We ran DFT-HSE06 on CdGe2ZnO4 in Pm, #6 and found that its average distance from Ge to its 3 nearest neighbors is 1.883 angstrom.
We ran DFT-r2SCAN on SiGeN2 in Pmn21 and found that its average distance from Ge to its 3 nearest neighbors is 1.862 angstrom.